Simulation summary

* W3SeS5, 2D sheet: SCAN (remark: doubtful: the cell and its end members may not have kept one structure) mixing energy relative to isostructural WS2 and WSe2 sheets 0.162 meV/atom